{"formula": "Co2Te3O10Se", "sg": "Pnma, no. 62", "xc": "r2SCAN+U", "E(VB) − E(VB−1) in the spin channel of the valence-band maximum [eV]": 0.00}
{"formula": "potassium bismuth manganese bromide KBiMnBr6", "sg": "P-31c, no. 163", "xc": "r2SCAN+U+rVV10 shifted to the HSE06 gap", "long-wavelength index of refraction": 1.98, "ε_inf": 3.92, "refractive index n (λ = 589 nm)": 2.06, "Δn(λ → ∞)": 0.055, "Δn(589 nm)": 0.067, "V-number": 17}
{"formula": "lanthanum silicide La3Si2", "sg": "Immm, no. 71", "xc": "r2SCAN", "plasma frequency ω_p [eV]": 2.63, "Fermi-surface rms average of v_F [×10⁵ m/s]": 3.26, "interconnect figure of merit ρλ [×10⁻¹⁶ Ω m²]": 25.7, "min. plasma freq. [eV]": 2.04, "ω_p,max [eV]": 3.03, "resistivity–mean free path product along the best axis [×10⁻¹⁶ Ω m²]": 19.7}
{"formula": "BaMgZn4Al2 intermetallic", "sg": "R-3m, no. 166", "xc": "r2SCAN", "ΔE_f [eV/atom]": -0.1}
{"formula": "C6H8Ag5N3O11S2", "sg": "C2/m, no. 12", "xc": "r2SCAN+rVV10", "⟨q_Bader⟩(Ag) [e]": 0.68, "⟨q_Bader⟩(C) [e]": 0.16, "⟨q_Bader⟩(O) [e]": -1.13, "⟨q_Bader⟩(N) [e]": -0.46, "⟨q_Bader⟩(H) [e]": 0.35, "⟨q_Bader⟩(S) [e]": 3.33}
{"formula": "La2YbS4", "sg": "I-42d", "xc": "r2SCAN", "electron mass m* in the basal (ab) plane [m_e]": 0.72, "electron effective mass along c [m_e]": 0.89}
{"formula": "Pd5CdAl4 intermetallic", "sg": "P4/mmm, no. 123", "xc": "r2SCAN", "reflectance dip wavelength [nm]": 450, "dip reflectivity R_dip [%]": 22}
{"formula": "sodium cerium titanium sulfide Na3Ce2TiS6", "sg": "C2/m, no. 12", "xc": "r2SCAN", "electron effective mass m_e* at 12° from a [m_e]": 2.7, "conduction-band effective mass at 12° from the normal to the (001) plane [m_e]": 4.0, "b-axis electron effective mass [m_e]": 5.8}
{"formula": "ytterbium zinc osmium oxide Yb2ZnOsO6", "sg": "C2/m, no. 12", "xc": "r2SCAN", "46 component of the elastic stiffness tensor in Voigt notation [GPa]": 6.6}
{"formula": "cesium lithium uranium bromide Cs3Li2UBr9", "sg": "P-3m1, no. 164", "xc": "r2SCAN+U", "effective density of states for holes at T = 300 K [per cm³]": 7.7e+19, "E(VB) − E(VB−1) in the spin channel of the valence-band maximum [eV]": 0.05, "separation of the valence-band edges of the two spin channels [eV]": 0.16}
{"formula": "RaCuCmO2(BO3)", "sg": "P4bm, no. 100", "xc": "HSE06", "computed lowest direct bandgap [eV]": 3.24}
{"formula": "baddeleyite-type TiO2", "xc": "r2SCAN", "energy separation between the two highest valence bands [eV]": 0.01}
{"formula": "vanadium molybdenum arsenide V6Mo5As", "sg": "Immm, no. 71", "xc": "r2SCAN", "mean Bader basin volume V_Bader of V [Å3]": 10.6, "mean Bader basin volume V_Bader of Mo [Å3]": 17.6, "mean Bader basin volume V_Bader of As [Å3]": 18.8}
{"formula": "ytterbium nickel germanide YbNiGe", "sg": "Pnma, no. 62", "xc": "r2SCAN", "ΔE_f [eV/atom]": -0.7}
{"formula": "NiRhPt2 intermetallic", "sg": "Cmmm, no. 65", "xc": "r2SCAN", "⟨q_Bader⟩(Ni) [e]": 0.50, "⟨q_Bader⟩(Rh) [e]": 0.13, "⟨q_Bader⟩(Pt) [e]": -0.31}
{"formula": "YSe2O6", "sg": "P2_1/c, no. 14", "xc": "HSE06", "maximum absolute local magnetic moment on O (atomic-sphere integration) [μB]": 0.18}
{"formula": "Tl6SeS2", "sg": "P31m", "xc": "r2SCAN+rVV10", "bulk modulus K [GPa]": 23}
{"formula": "Cs3Pu2Br9", "sg": "P-3m1", "xc": "HSE06", "computed band gap E_g [eV]": 3.3}
{"formula": "silver zinc fluoride Ag5ZnF8", "sg": "I-4, no. 82", "xc": "r2SCAN", "electric field gradient V_zz at Zn [×10²¹ V/m²]": 9.48, "(V_xx − V_yy)/V_zz at the Zn site": 0.00, "absolute value of eQV_zz/h at the zinc nucleus [MHz]": 28.0, "highest pure quadrupole resonance frequency of zinc [MHz]": 8.39}
{"formula": "Mo2Zn", "sg": "P-3m1", "xc": "r2SCAN", "11 component of the elastic stiffness tensor in Voigt notation [GPa]": 356, "12 component of the elastic stiffness tensor in Voigt notation [GPa]": 167, "13 component of the elastic stiffness tensor in Voigt notation [GPa]": 126, "33 component of the elastic stiffness tensor in Voigt notation [GPa]": 369, "44 component of the elastic stiffness tensor in Voigt notation [GPa]": 63.2, "14 component of the elastic stiffness tensor in Voigt notation [GPa]": -41.8}
{"formula": "sodium plutonium selenide Na2PuSe3", "sg": "C2/m, no. 12", "xc": "r2SCAN+rVV10 shifted to the HSE06 gap", "computed absorption onset relative to the band gap [eV]": 0.19, "direct-transition absorption onset at α = 10 × 10⁴ cm⁻¹ [eV]": 1.74, "coefficient of direct absorption for 589 nm light [per μm]": 15, "ideal solar cell efficiency for a 0.5 μm thick absorber with direct absorption only [%]": 27.2}
{"formula": "PuBa2SbO6", "sg": "C2/m, no. 12", "xc": "r2SCAN+U", "mean Bader basin volume V_Bader of Ba [Å3]": 23.4, "mean Bader basin volume V_Bader of Pu [Å3]": 17.2, "mean Bader basin volume V_Bader of Sb [Å3]": 8.9, "mean Bader basin volume V_Bader of O [Å3]": 14.1}
{"formula": "CsBePaS4", "sg": "P21/m", "xc": "r2SCAN+rVV10", "n(Cs 5p) per atom summed over filled states": 6.0, "occupied Cs 5p band center relative to the valence band maximum [eV]": -7.83, "n(Pa 6d) per atom summed over filled states": 2.6, "n(Pa 5f) per atom summed over filled states": 1.6, "occupied Pa 5f band center relative to the valence band maximum [eV]": -1.64, "n(S 3p) per atom summed over filled states": 4.5}
{"formula": "PdAu5In2 intermetallic", "sg": "Pbam, no. 55", "xc": "r2SCAN", "computed SOC-corrected band gap [eV]": 0.00}